compound & space group & case & method & result \\
\hline
ordered Ga$_{0.8}$Al$_{0.2}$P$_{0.4}$As$_{0.6}$ & #8 & arsenic-site germanium (Ge$_{\mathrm{As}}$) (site 2 of 3), on 1 of 9 sublattice sites & SevenNet-l3i5 (machine-learned potential) & substitutional energy 0.9 eV \\
CaF$_{2}$ & - & (010) film, ca. 7 Å thick & PBE & ionisation energy 7.9 eV \\